Simulation summary

According to r²SCAN, Sc6Au2ON in Fm-3m, cubic has a ΔHf of -1.53 eV/atom.
At the r2SCAN+rVV10 level, Cs3Pb2Cl9 in P-3m1 shows an intraband plasma frequency of 0.52 eV, a root mean square (RMS) electron velocity on the Fermi surface of 2.92 ×10⁵ m/s, a resistivity–mean free path product (ρλ) of 547 ×10⁻¹⁶ Ω m², a minimum plasma energy ħω_p of 0.09 eV, a highest plasma frequency ωp in any direction of 0.64 eV and a ρ0λ along the best axis of 369 ×10⁻¹⁶ Ω m².